Calculated properties

When CuAu6 (R-3m) is calculated with r²SCAN, the nearest neighbours (Cu–Au) is 2.73 Å and the nearest neighbours (Au–Au) is 2.74 Å.
We ran r²SCAN on La4SiO2 (Cmcm) and found that its nearest neighbours (La–O) is 2.48 Å and its nearest neighbours (La–Si) is 3.01 Å.
We ran r²SCAN on K3Bi(PO4)2 (P21/m) and found that its nearest neighbours (P–O) is 1.52 Å, its nearest neighbours (Bi–O) is 2.36 Å and its nearest neighbours (K–O) is 2.64 Å.
When monoclinic Sr₂MnPaS₆ (P2₁/c) is calculated with r²SCAN, the nearest neighbours (Mn–S) is 2.37 Å, the nearest neighbours (Pa–S) is 2.57 Å and the nearest neighbours (Sr–S) is 3.00 Å.
When monoclinic Bi₃ScSe₆ (P2₁/m) is calculated with r2SCAN+rVV10, the nearest neighbours (Bi–Se) is 2.75 Å and the nearest neighbours (Sc–Se) is 2.79 Å.
When Ca2CeVO6 (P21/c) is calculated with r2SCAN+U, the nearest neighbours (V–O) is 1.88 Å, the nearest neighbours (Ce–O) is 2.19 Å and the nearest neighbours (Ca–O) is 2.35 Å.
When monoclinic VW₄Al (C2/m) is calculated with r²SCAN, the nearest neighbours (W–W) is 2.64 Å, the nearest neighbours (V–W) is 2.67 Å and the nearest neighbours (V–Al) is 2.72 Å.
We ran r2SCAN+rVV10 on orthorhombic UTeSe (Pnma) and found that its nearest neighbours (U–Se) is 2.90 Å and its nearest neighbours (U–Te) is 3.27 Å.